compound, case, functional, remark, result
transition state for diffusion of N into the ferromagnetic Co(0001) surface, "adsorbed nitrogen at 4.2 atoms per nm² (2 per cell), only the most loosely bound atom going subsurface, between its most favorable sites on the surface and at most 2.15 Å below it", rev-vdW-DF2, -, height of N relative to the top atomic plane of the clean surface -0.06 angstrom; d_min(N–Co) 1.69 angstrom; distance between N and its nearest N neighbour in the adsorbed layer 3.33 angstrom; Bader charge on N -0.95 e; ΔM_slab -4.5 μ_B
the transition state for diffusion of N into the Sc-terminated ScSi(010) surface, "axes c < a < b, 1.7 N atoms/nm², between its most stable site up to 2.15 Å deep and that 2.15 to 4.3 Å deep", rev-vdW-DF2, -, height of N relative to the top atomic plane of the clean surface -3.10 angstrom; d_min(N–Si) 1.75 angstrom; d_min(N–Sc) 2.01 angstrom; Bader charge on N -1.89 e
subsurface interstitial N under the Ru(10-10) surface, "the most weakly bound atom of an adsorbed layer of 10.1 N atoms/nm² (7 per cell), with the others left on the surface, most stable site up to 2.15 Å deep", rev-vdW-DF2, "metastable, as a structure with another adatom moved lies lower", height of N relative to the top atomic plane of the clean surface -0.85 angstrom; d_min(N–Ru) 1.91 angstrom; distance between N and its nearest N neighbour in the adsorbed layer 3.20 angstrom; Bader charge on N -0.95 e